First-principles data

| crystal | space group | case | theory | remark | result | experimental value |
|---|---|---|---|---|---|---|
| cubic Al4As3P | P-43m | - | GFN1-xTB (tight binding) | - | mean atomic volume 21.5 A^3/atom | - |
| rhombohedral Mo2Ta2O11 | R-3m | - | HSE06@PBE | - | calculated electronic band gap 4.36 eV | - |
| zinc-blende HfC | F-43m | (110) surface, 10.6 Å film | DFT-PBEsol | - | electron affinity 3.05 eV | - |
| rhombohedral VInC2 | R3m | - | DFT-PBEsol | - | C13 90.97 GPa; C33 248.1 GPa; C44 33.65 GPa; Voigt-Reuss-Hill Poisson ratio ν_VRH 0.357; longitudinal sound speed in the polycrystalline material 6.034 km s⁻¹; polycrystalline shear wave velocity 2.844 km s⁻¹ | - |
| monoclinic TiHfS2Se2 | P2/m | two-dimensional structure, 3-layer | PBE+D3(BJ) | - | calculated electronic band gap 0.00 eV | - |
| TaAl | R-3m | (11-20) surface, 7.3 Å film | DFT-PBE | - | mean nearest-neighbor separation 2.786 Å; slab thickness between the outermost nuclei 5.689 Å; shortest interatomic distance d_min 2.719 Å | - |
| SnS2 | I-42d | (110) surface, 7.8 Å film | DFT-r2SCAN | - | specific surface energy 0.61 J m-2 | - |
| monoclinic PdCoTe4 | P2/m | neutral Te vacancy (next to 2 Co and 1 Pd), -1.6% biaxial strain in the (001) plane ({10-10} of the parent hexagonal lattice), 24-atom supercell | DFT (LDA) | - | mean outward displacement of first-shell atoms from the defect site 0.087 Å; max. displacement of host atoms 0.110 Å | - |
| monoclinic Ga9In2GeAs12 | Cm | pair in the close arrangement | DFT-r2SCAN | - | closest separation of the Ge atom pair 3.987 Å | - |
| (110) orthorhombic NiPtFe2 surface | Pmmm | 4.2 Å slab | DFT-PBEsol | - | mean nearest-neighbor separation 2.434 Å; slab thickness between the outermost nuclei 2.156 Å; shortest interatomic distance d_min 2.393 Å | - |
| (11-20) rhombohedral ZnCu6 surface | R-3m | 3.8 Å slab | DFT-PBEsol | - | mean nearest-neighbor separation 2.432 Å; slab thickness between the outermost nuclei 2.661 Å; shortest interatomic distance d_min 2.375 Å | - |
| rhombohedral Al4P3As | R3m | - | r2SCANh | - | calculated electronic band gap 2.09 eV | - |
| trigonal Sn2HfS4Se2 | P3m1 | neutral Se vacancy (next to 3 Sn), cell size N_atoms = 36 | PBE+D3(BJ) | - | mean outward displacement of first-shell atoms from the defect site -0.012 Å; max. displacement of host atoms 0.646 Å | - |
| Cd2Zn8S8TeSe | Pm | - | Stillinger-Weber (force field) | - | bulk modulus B0 86 GPa | - |
| monoclinic VWNb2O8 | P2/m | substitutional F on the O site (next to 2 Nb and 1 W), 1 out of 16 | DFT-r2SCAN | doubtful: it includes the strain energy of another functional's geometry | ΔE_sub 0.37 eV | - |
| Hf2Zr4CN5 | C2/m | - | SCAN | - | calculated electronic band gap 0.00 eV | - |
| HfSnS2Se2 | Pm | sheet, 2 layers | HSEsol | doubtful: the gap is so narrow that the bands may be crossed or inverted | calculated direct band gap 1.022 eV | - |
| Hf3S3Te2Se | - | two-dimensional structure | DFT-HSE06 | doubtful: it includes the strain energy of another functional's geometry | enthalpy of mixing from the two-dimensional end members HfSTe and HfSSe of the same structure type -7.328 meV per atom | - |
| In3GaSb4 | Cm | (010) surface, 9.2 Å film | vdW-DF-cx | - | electron affinity 3.81 eV | - |
| monoclinic GeSi3O8 | C2/m | - | DFT-PBEsol | - | calculated electronic band gap 3.71 eV | - |
| 4H-niobium diselenide | - | substitutional S on the Se site (site 2 of 4), 1 out of 24 | PET-OMat-S (machine-learned potential) | doubtful: it includes the strain energy of another functional's geometry | ΔE_sub -0.28 eV | - |
| (001) orthorhombic ZnMnTe2 surface | Pnnm | 8.3 Å slab | DFT (LDA) | - | specific surface energy 0.48 J m-2 | - |
| Ga3AlN4 | P3m1 | neutral Li interstitial, under +3% of biaxial strain in the (0001) plane, 32-atom cell, from the pure elements | vdW-DF-cx | doubtful: it includes the strain energy of another functional's geometry | energy of formation 2.47 eV | - |
| (001) rock-salt vanadium carbide surface | Fm-3m | 4.1 Å slab | DFT (LDA) | - | density of states N(E) averaged over approximately EF ± 0.2 eV 0.517 states/eV per atom | - |
| monoclinic Mo3WSe6Te2 | Pm | - | optB88-vdW | - | formation energy -0.48 eV atom⁻¹ | - |
| sinoite (disilicon dinitride oxide) | - | neutral N vacancy, cell size N_atoms = 30 | DFT-r2SCAN | - | mean outward displacement of first-shell atoms from the defect site -0.075 Å; max. displacement of host atoms 0.290 Å | - |
| Sn2NbSe6 | - | two-dimensional structure | DFT-PBEsol | - | work function 5.48 eV | - |
| Sb4S3Te3 | C2/m | (010) surface, 8.1 Å film | DFT-HSE06 | - | electron affinity 3.89 eV | - |
| antiperovskite Na3OCl | - | substitutional S on the Cl site, 1 out of 8 | PET-OMat-S (machine-learned potential) | - | ΔE_sub 1.89 eV | - |
| Nb2CN | Pm | W substituting for Nb (site 5 of 8), 1 in 16 | DFT-r2SCAN | doubtful: the cells may differ in a second way, such as a distortion that only some of them made, so their differences needn't come from the stated change | lattice constant a 6.311 Å; b-axis length 3.135 Å; length of lattice vector c 8.898 Å; ⟨d⟩ from the doped site to its 6 NNs 2.217 Å | - |
| monoclinic GaInSc3N5 | Cm | neutral N vacancy (next to 1 Ga and 5 Sc), cell size N_atoms = 30 | DFT-PBEsol | - | mean outward displacement of first-shell atoms from the defect site 0.061 Å; max. displacement of host atoms 0.135 Å | - |
| Si (silicon) | - | (111) surface plane, 9.5-Å-thick slab passivated with hydrogen | HSEsol | - | calculated direct band gap 2.485 eV | bulk Si (Fd-3m): smallest direct gap 3.4 eV (300 K) |